Sr2Ag (C2/m), (001) surface, 15.0-Å-thick slab by r2SCAN -> work function 2.53 eV
Mg5YAg6 (P2/m), (001) surface, 21.3-Å-thick slab by OFR2 -> work function 4.04 eV